Simulation summary

Compound & Case & Theory & Result \\
\hline
VOBr & sheet, +4% uniaxial strain along a shortest lattice vector, other dimensions held & GGA-PBEsol & work function 5.00 eV \\
CuAu-ordered copper indium diselenide & +3% uniaxial strain along [001] & PET-OMat-S (machine-learned potential) & lowest optical phonon at the zone centre (negative if imaginary) 50.97 cm⁻¹ \\